Calculated properties

film of tetragonal PbTiO3(100) on cubic ScPtSb(100) | r²SCAN+rVV10 | separation work 1.42 J/m^2 | shortest interatomic distance across the interface 2.04 Å | interface dipole barrier -0.67 eV
Sn(100) on YF3(001) | r²SCAN+rVV10 (remark: this method failed a lab check: a work of adhesion's change between two substrates) | ideal work of separation (W_sep) 0.43 J/m^2 | work of adhesion (capped at twice the metal surface energy) 0.43 J/m^2 | contact angle (CA) 106 deg